Computed values

compound & theory & remark & mean coordination by solid-angle shells & mean bond length by solid-angle shells [Å] \\
\hline
amorphous Co73Y18B9 & DFT (r2SCAN) & a learned potential made the glass; the density missed its lab check & 11.720 & 2.649 \\
amorphous Ni59Co26Hf15 & DFT (r2SCAN) & a learned potential made the glass; the density missed its lab check & 12.250 & 2.57 \\
B21Co71Sc8 glass & DFT (r2SCAN) & a learned potential made the glass; the density missed its lab check & 11.965 & 2.453 \\
Al10Co74Si5Zr11 glass & DFT (r2SCAN) & a learned potential made the glass; the density missed its lab check & 12.435 & 2.604 \\
B26Fe56Hf9Zr9 glass & DFT (r2SCAN) & a learned potential made the glass; the density missed its lab check & 11.670 & 2.551 \\
amorphous Co83Zr17 & DFT (r2SCAN) & a learned potential made the glass; the density missed its lab check & 12.385 & 2.623 \\